Compound; Space group; Theory; Remark; net magnetization [Bohr magnetons per atom]; experiment
manganese arsenide; I4/mmm; r2SCAN; -; 0.00; MnAs (phase not stated): saturation moment per atom 1.7 μB (saturation moment at 0 K)
Li7DyS5; P2/m; r2SCAN; 4f moments left out; 0.00; -
NiIrZnAl; R3m; r2SCAN; -; 0.00; -
NiI2Br2; C2/m; r2SCAN+rVV10; -; 0.00; -
sodium dithionate; C2/m; PBE; -; 0.00; -
RbNb(BO3)2; R-3m; r2SCAN; -; 0.00; -
Zr3Nb2Si3; P63/mcm; PBE; -; 0.00; -
Cs2SbICl5; Cmmm; HSEsol; -; 0.00; -
Fe3GaS6; P1; r2SCAN+rVV10; -; 0.00; -
CsAgHgTe2; I-4m2; r2SCAN+rVV10; -; 0.00; -
RbBiHf2O6; Pmm2; HSEsol; -; 0.00; -
Ta6CN2; P312; r2SCAN; -; 0.00; -